First-principles data

crystal, method, remark, result
melt-quenched amorphous Al37.3La3.5Y2.6O39.6N17, r2SCAN+U with HSE06's shift, a learned potential made the glass, calculated Tauc gap 4.541 eV; refractive index at 633 nm 1.866
"melt-quenched amorphous gallium-tellurium-selenium (14 at.% Ga, 22 at.% Te and 64 at.% Se)", r2SCAN with HSE06's shift, -, calculated Tauc gap 1.180 eV; refractive index at 1550 nm 3.013
amorphous Ge38As23Te39, r2SCAN with HSE06's shift, "a learned potential made the glass; this method failed a lab check: Tauc gap, between like materials", calculated Tauc gap 0.358 eV
amorphous Ge35Sb6Te59, r2SCAN with HSE06's shift, "a learned potential made the glass; this method failed a lab check: Tauc gap, between like materials", calculated Tauc gap 0.350 eV